Simulation summary

With r2SCAN, we obtain for cubic CoGeIrMn [F-43m] a density of states N(E) averaged over approximately EF ± 0.2 eV of 0.248 states/eV per atom, a mean Fermi speed of 6.340 10⁵ m/s, a spin polarisation of the electronic states near the Fermi level of 82.32 %, a G_VRH of 79.38 GPa, a Hill-averaged Young's modulus of 212.1 GPa and an elastic stiffness c11 of 278.3 GPa. With LDA (VWN), we obtain for tetragonal LuMg6Y [P4/mmm] (on the lattice of LuYIn6) (remark: doubtful) a density of states N(E) averaged over approximately EF ± 0.2 eV of 0.891 states/eV per atom. With optB86b-vdW, we obtain for cubic Ag2I6Mn [Fm-3m] a density of states N(E) averaged over approximately EF ± 0.2 eV of 0.405 states/eV per atom, a spin polarisation of the electronic states near the Fermi level of 17.38 % and a largest local spin magnetic moment μ_spin of 3.186 μ_B. Calculations on tetragonal Ba2F2Fe2OSe2 [I4/mmm] with LDA yield a density of states N(E) averaged over approximately EF ± 0.2 eV of 0.536 states/eV per atom, a spin polarisation of the electronic states near the Fermi level of -57.42 % and a largest local spin magnetic moment μ_spin of 3.339 μ_B. With PBEsol, we obtain for orthorhombic NV2Zr [Cmmm] (at 5 GPa) a density of states N(E) averaged over approximately EF ± 0.2 eV of 1.001 states/eV per atom and a mean Fermi speed of 2.188 10⁵ m/s. With MN15-L, we obtain for rhombohedral CoPd [R-3m] (at 3 GPa) a density of states N(E) averaged over approximately EF ± 0.2 eV of 0.880 states/eV per atom, a mean Fermi speed of 4.179 10⁵ m/s, a spin polarisation of the electronic states near the Fermi level of -75.29 % and a largest local spin magnetic moment μ_spin of 2.198 μ_B. When CoPd (phase not stated) at ambient pressure is measured, the ordered moment is 1.97 μB (for Co, neutron diffraction). Calculations on tetragonal Fe5Mn4Zr [P4/mmm] (at 6 GPa) with N12 yield a density of states N(E) averaged over approximately EF ± 0.2 eV of 1.475 states/eV per atom, a spin polarisation of the electronic states near the Fermi level of 34.86 % and a largest local spin magnetic moment μ_spin of 2.075 μ_B. Calculations on monoclinic Mn2S4Ti [Cm] (+1.6% biaxial strain in the (001) plane, other dimensions held) with WC yield a density of states N(E) averaged over approximately EF ± 0.2 eV of 0.560 states/eV per atom, a spin polarisation of the electronic states near the Fermi level of 7.74 % and a largest local spin magnetic moment μ_spin of 4.317 μ_B. Calculations on NbPt [Pmma] (+3.6% shear strain between [010] and [001]) with PBEsol yield a density of states N(E) averaged over approximately EF ± 0.2 eV of 0.849 states/eV per atom, a mean Fermi speed of 4.046 10⁵ m/s, a strain energy per atom of 5.213 meV per atom and a shear component of the stress tensor of 2.901 GPa. Calculations on orthorhombic PtRuTa2 [Cmmm] (+1.6% uniaxial strain along [001]) with PBEsol yield a density of states N(E) averaged over approximately EF ± 0.2 eV of 0.543 states/eV per atom, a strain energy per atom of 2.181 meV per atom and a stress along the uniaxial loading direction (positive for tension) of 3.139 GPa. With r2SCAN, we obtain for Pt2Cu2Ga [R-3m] a density of states N(E) averaged over approximately EF ± 0.2 eV of 0.528 states/eV per atom, a G_VRH of 53.70 GPa, a Hill-averaged Young's modulus of 146.8 GPa, an elastic stiffness c11 of 278.3 GPa, an elastic stiffness c12 of 159.3 GPa and an elastic stiffness c13 of 123.0 GPa. With vdW-DF-cx, we obtain for monoclinic Br2I4NbRb2 [C2/m] (+1% uniaxial strain along [100]) a density of states N(E) averaged over approximately EF ± 0.2 eV of 0.989 states/eV per atom. Calculations on tetragonal RuSi2 [P4/mmm] with MVS yield a density of states N(E) averaged over approximately EF ± 0.2 eV of 0.293 states/eV per atom and a mean Fermi speed of 4.356 10⁵ m/s. Calculations on A15 AuTa3 [Pm-3n] (+2.4% uniaxial strain along [110], other dimensions held) with r2SCAN yield a density of states N(E) averaged over approximately EF ± 0.2 eV of 1.362 states/eV per atom, a strain energy per atom of 8.915 meV per atom and a stress along the uniaxial loading direction (positive for tension) of 6.838 GPa. Calculations on rhombohedral GeRh4Sc2Zn [R-3m] with LDA yield a density of states N(E) averaged over approximately EF ± 0.2 eV of 0.157 states/eV per atom. With LDA, we obtain for tetragonal CoMnZn2 [I4/mmm] a density of states N(E) averaged over approximately EF ± 0.2 eV of 0.588 states/eV per atom, a mean Fermi speed of 4.224 10⁵ m/s, a spin polarisation of the electronic states near the Fermi level of -37.09 %, a largest local spin magnetic moment μ_spin of 2.882 μ_B, an E_MCA (positive: easy axis, negative: easy plane) of 0.103 meV per atom and a uniaxial magnetocrystalline anisotropy constant Ku (positive for easy axis) of 1.423 MJ/m³. Calculations on orthorhombic AgCuNiSn [Pmmm] with vdW-DF2 yield a density of states N(E) averaged over approximately EF ± 0.2 eV of 0.435 states/eV per atom and a mean Fermi speed of 6.966 10⁵ m/s. With r2SCAN, we obtain for tetragonal Ir4Ni5 [I4/mmm] a density of states N(E) averaged over approximately EF ± 0.2 eV of 1.250 states/eV per atom, a spin polarisation of the electronic states near the Fermi level of -28.76 % and a largest local spin magnetic moment μ_spin of 0.924 μ_B. With optB86b-vdW, we obtain for trigonal Ga2Mg3Pd4 [P-3m1] (-2.4% biaxial strain in the (0001) plane) a density of states N(E) averaged over approximately EF ± 0.2 eV of 0.368 states/eV per atom. Calculations on monoclinic AlTa5 [C2/m] with PBEsol yield a density of states N(E) averaged over approximately EF ± 0.2 eV of 0.809 states/eV per atom. Calculations on hexagonal AuBiEu [P63/mmc] (on the lattice of EuCuBi) with HSE06 yield a density of states N(E) averaged over approximately EF ± 0.2 eV of 0.065 states/eV per atom, a spin polarisation of the electronic states near the Fermi level of 77.03 % and a largest local spin magnetic moment μ_spin of 6.715 μ_B. Calculations on L12 Pd3V with r2SCAN (remark: doubtful: the cells may be in different spin or electronic states, so their differences needn't come from the stated change) yield a density of states N(E) averaged over approximately EF ± 0.2 eV of 1.208 states/eV per atom, a mean Fermi speed of 2.336 10⁵ m/s, a spin polarisation of the electronic states near the Fermi level of 79.69 % and a largest local spin magnetic moment μ_spin of 1.689 μ_B. Calculations on cubic AlC2SnZr6 [Fm-3m] (on the lattice of Ti6AlSnC2) with PBEsol yield a density of states N(E) averaged over approximately EF ± 0.2 eV of 0.360 states/eV per atom. Calculations on monoclinic Mo2S6Ti [Cm] (+2% biaxial strain in the (100) plane) with rev-vdW-DF2 yield a density of states N(E) averaged over approximately EF ± 0.2 eV of 0.412 states/eV per atom, a strain energy per atom of 4.747 meV per atom and a mean in-plane stress σ∥ (positive = tensile) of 2.094 GPa.